First-principles data

Task: estimate the r²SCAN result for Cd<sub>4</sub>Ca<sub>4</sub>Si<sub>3</sub>Ge (I4mm).
Answer: density 4.549 g/cm3, average nearest-neighbor distance 2.897 Å, lattice parameter a 6.194 Å, lattice constant c 14.59 Å, mean bond length at the Ge site for 9-fold coordination 3.011 Å and mean bond length at the Si site for 9-fold coordination 2.999 Å

Task: estimate the r²SCAN result for Ga<sub>2</sub>AgLiTe<sub>4</sub> (I-42m).
Answer: density 5.274 g/cm3, average nearest-neighbor distance 2.676 Å, lattice parameter a 6.063 Å, lattice constant c 13.10 Å and average of the 4 shortest interatomic distances from the Te site 2.698 Å

Task: estimate the r²SCAN result for Ru<sub>3</sub>NbB (Pm-3m).
Answer: density 10.19 g/cm3, average nearest-neighbor distance 2.192 Å, lattice parameter a 4.048 Å and average of the 12 shortest interatomic distances from the Nb site 2.862 Å

Q: What does r²SCAN give for BaLaV2O5 (P4/mmm)?
A: The density is 6.328 g/cm3, the average nearest-neighbor distance is 2.145 Å, the lattice parameter a is 3.961 Å, the lattice constant c is 7.661 Å and the average of the 5 shortest interatomic distances from the V site is 1.992 Å.

Q: What does r2SCAN+D3(BJ) give for Zr<sub>3</sub>S<sub>2</sub>Se<sub>4</sub> (P-3m1)?
A: The density is 4.909 g/cm3, the average nearest-neighbor distance is 2.647 Å, the lattice parameter a is 3.747 Å, the lattice constant c is 18.19 Å and the average of the 6 shortest interatomic distances from the Zr site is 2.647 Å.

Q: What does r²SCAN give for Cs3VO4 (I-42m)?
A: The density is 4.156 g/cm3, the average nearest-neighbor distance is 2.181 Å, the lattice parameter a is 6.079 Å, the lattice constant c is 11.11 Å and the average of the 4 shortest interatomic distances from the Cs site is 2.946 Å.

Task: estimate the HSE result for Tl<sub>2</sub>K<sub>2</sub>Rb<sub>3</sub>CsTe<sub>4</sub> (Pm).
Answer: density 3.994 g/cm3, average nearest-neighbor distance 3.410 Å, lattice parameter a 5.969 Å, unit-cell parameter b 5.639 Å, lattice constant c 17.19 Å and lattice parameter β (conventional cell) 95.04 °

Task: estimate the r²SCAN result for MgGe<sub>2</sub>S<sub>2</sub>Se (Immm).
Answer: density 4.306 g/cm3, average nearest-neighbor distance 2.687 Å, lattice parameter a 3.853 Å, unit-cell parameter b 5.426 Å, lattice constant c 11.53 Å and average of the 6 shortest interatomic distances from the Ge site 2.741 Å

Q: What does r²SCAN give for AlZr<sub>6</sub>N (R-3)?
A: The density is 6.104 g/cm3, the average nearest-neighbor distance is 2.355 Å, the lattice parameter a is 8.494 Å, the lattice constant c is 7.685 Å and the average of the 6 shortest interatomic distances from the N site is 2.249 Å.

Task: estimate the HSE result for Li2Ga2SeS3 (C2).
Answer: density 3.274 g/cm3, average nearest-neighbor distance 2.337 Å, lattice parameter a 11.83 Å, unit-cell parameter b 5.615 Å, lattice constant c 5.682 Å and lattice parameter β (conventional cell) 118.0 °

Task: estimate the r²SCAN result for Cu<sub>3</sub>C (R-3c).
Answer: density 7.552 g/cm3, average nearest-neighbor distance 1.943 Å, lattice parameter a 4.603 Å, lattice constant c 14.57 Å and average of the 2 shortest interatomic distances from the Cu site 1.943 Å

Task: estimate the GGA-PBEsol result for B2 rhodium aluminide.
Answer: density 8.211 g/cm3, average nearest-neighbor distance 2.574 Å, lattice parameter a 2.973 Å and average of the 8 shortest interatomic distances from the Al site 2.574 Å
Experiment gives RhAl (Pm-3m) a density of 8.1 g/cm³ (X-ray) and a = 2.981 Å (B2).